When the reaction MoCl5 → MoCl4* + Cl* on a-HfO2 surface covered with fluorine at 6.7 atoms/nm² (1.19 nm² supercell) is calculated with ωB97M-V//r2SCAN+rVV10 (remark: not checked against measurements; one patch of a glass that a learned potential made; the slab has a lower form), the ΔE, separated reactants → adsorbed products, annealed surface is -2.51 eV.